First-principles data

Within TM, a (010) film of VCr (about 10 Å thick ({110} on the underlying cubic axes), with Fe for the outermost Cr) is found to have a D(E) averaged from about 0.2 eV below to about 0.2 eV above E$_F$ of 0.888 states/eV per atom.
The (1 0 0) face of sodium aurate (space group Cmcm, no. 63) (t$_{film}$ = 9.0 Å) was studied in HISS, where its calculated E$_g$^dir equals 3.930 eV.
Within LDA, a neutral Pd vacancy defect (Vac$_{Pd}$) in Mg-Sc-Pd-Ni compound MgScPdNi (space group F-43m, no. 216) (32-site supercell, all Δμ = 0 relative to the elemental phases) (remark: doubtful: it includes the strain energy of another functional's geometry) is found to have a defect formation enthalpy ΔH$_f$ of 2.00 eV.
Within PBEsol, the (1 0 0) face of silver vanadium fluoride AgVF$_6$ (space group C2/m, no. 12) (t$_{film}$ = 11.8 Å) is found to have a mean nearest-neighbor separation of 1.856 angstrom, a height difference between the highest and lowest nuclei in the film of 11.32 angstrom and a minimum distance between any two atoms of 1.740 angstrom.
Mo2ReSnS8 (space group Imm2) was studied in rev-vdW-DF2, where its D(E) averaged from about 0.4 eV below to about 0.4 eV above E$_F$ equals 0.119 states/eV per atom.
Within HSE06, the (11-20) face of Sr-Mg-Zn compound Sr$_2$MgZn (space group R3m, no. 160) (t$_{film}$ = 7.1 Å) is found to have a D(E) averaged from about 0.2 eV below to about 0.2 eV above E$_F$ of 0.733 states/eV per atom.
Within PBEsol, the Ni-Zn compound Ni$_7$Zn$_3$ (space group C2/m, no. 12) is found to have an E$_{form}$ of -0.15 eV per atom.
Within PBEsol, vanadium incorporated on the Ti sublattice (next to 8 Ir and 4 Ti) in Ti-Mn-Ir compound Ti$_5$MnIr$_6$ (space group P2/m, no. 10) (1 in every 10 substituted) (remark: not the ground state) is found to have a D(E) averaged from about 0.4 eV below to about 0.4 eV above E$_F$ of 0.818 states/eV per atom, a spin polarization near the Fermi level of -11.26 %, a M$_{tot}$ per cell of 7.239 μ_B and a highest spin moment of any atom of 3.156 μ_B.
Neutral antisite Ni on the Pt sublattice (Ni$_{Pt}$) (next to 4 Fe and 8 Pt) in Fe-Pt-Ni compound Fe$_4$Pt$_5$Ni$_4$ (space group P-1, no. 2) (26-site supercell, all Δμ = 0 relative to the elemental phases) was studied in PBEsol, where its defect formation enthalpy ΔH$_f$ equals -0.01 eV.
Neutral antisite La on the Ni sublattice (La$_{Ni}$) (site 2 of 3) in Ni$_4$La$_2$GeSi$_3$ (space group P-4m2, no. 115) (30-site supercell, all Δμ = 0 relative to the elemental phases) was studied in LDA (remark: doubtful: it includes the strain energy of another functional's geometry), where its defect formation enthalpy ΔH$_f$ equals 2.24 eV.
the Ta-Mo compound Ta$_3$Mo (space group P2$_1$/m, no. 11) was studied in PBEsol+DMFT, where its calculated band gap equals 0.00 eV.
A neutral Zn vacancy defect (Vac$_{Zn}$) (next to 4 Se) in Zn$_3$MgSSe$_3$ (space group P3m1, no. 156) (32-site supercell, all Δμ = 0 relative to the elemental phases) was studied in PBEsol (remark: doubtful), where its defect formation enthalpy ΔH$_f$ equals 3.33 eV.